Calculated properties

## CuPt-ordered InGaSb₂, under biaxial strain of -2% in the (112̄0) plane
PBEsol results
mean density of states in a window of roughly ±0.2 eV centred on EF: 0.031 states/eV per atom
strain energy: 7.407 meV per atom
mean biaxial stress (tension positive): -1.896 GPa